r2SCAN gives a titanium monoselenide contact on 4H-SiC(0001) an interface energy of 1.87 J/m².

r2SCAN predicts that an AuGa2 contact on 4H-SiC(000-1) has an interface energy of 1.45 J/m².

r2SCAN predicts that a ZrMo2 contact on silicon(111) has an interface energy of -0.12 J/m².

r2SCAN gives a rhodium monotelluride contact on β-Ga2O3(100) an interface energy of 0.73 J/m².